Calculations on Ta2Ti2CN3 (space group Pm) (on the lattice of Ta2W2CN3) with PBEsol yield a net magnetic moment μ of 0.1 μB/atom. Experiment gives Ta2O5 (phase not stated) at ambient pressure an electronic permittivity of 4.84 (refractive index squared) and a refractive index of 2.24 (single crystal, at 514.5 nm). With SOGGA, we obtain for B-tantalum pentoxide (at 6 GPa) a mean clamped-ion dielectric constant of 5.805 and an orientationally averaged refractive index in the long-wavelength limit of 2.409. With SG4, we obtain for Hf2ZrRh (space group #123) (+1.6% uniaxial strain along [110]) a density of states N(E) averaged over approximately E_F ± 0.2 eV of 0.910 states/eV per atom, a ⟨v_F⟩ of 3.510 10⁵ m/s, an energy difference ΔE with respect to the unstrained lattice of 2.068 meV/atom and a uniaxial stress (+ tensile, − compressive) of 2.159 GPa. Calculations on SiBr2Cl (space group #12) (at 0.5 GPa) with r2SCAN+D3(BJ) (remark: without LO-TO splitting) yield a highest optical phonon frequency at Γ of 593 1/cm. Calculations on Hf2RuNi (space group #123) (on the lattice of Hf2RuRh) with PBEsol yield a product of resistivity and electron mean free path in the ab plane of 12.01 10⁻¹⁶ Ω m² and a (ρλ)_c of 7.650 10⁻¹⁶ Ω m². Calculations on Zr2Cu4ZnAl (space group #164) with PBEsol yield a density of states N(E) averaged over approximately E_F ± 0.2 eV of 0.414 states/eV per atom, a Hill-averaged shear modulus G_H of 62.92 GPa, an E_Hill of 164.1 GPa, an elastic constant C11 of 231.1 GPa, an elastic constant C12 of 101.5 GPa and an elastic constant C13 of 84.87 GPa. Calculations on ordered AuTe0.5Se0.5 (space group #36) with HSE06 (remark: doubtful: it relaxed to a cell whose proportions differ from the given one's by over 8%) yield a density of states N(E) averaged over approximately E_F ± 0.4 eV of 0.215 states/eV per atom and a highest zone-center phonon frequency of the computed cell of 181.8 1/cm. Calculations on K4ZnSb2 (space group #166) with PBEsol yield a volume per atom of 42 A^3/atom. With PBE0, we obtain for ordered Ga0.5Al0.5BP2 (space group #6) (-2.4% biaxial strain in the (100) plane) (remark: without LO-TO splitting) a highest optical phonon frequency at Γ of 773 1/cm. Calculations on KPbIrH6 (space group #156) with HSE06 yield a calculated min. direct gap of 3.151 eV. With B1WC, we obtain for AgAlSnS4 (space group #82) (-0.8% biaxial strain in the (001) plane) a calculated min. direct gap of 2.784 eV. With r2SCAN-L, we obtain for ZrTiNi (space group P4/nmm) (on the lattice of ZrTiPd) a density of states N(E) averaged over approximately E_F ± 0.2 eV of 1.189 states/eV per atom.